We ran DFT-r2SCAN on a (111)-oriented surface of Be₇B₃ (Im3̄m) and found that its surface energy is 1.07 J/m2.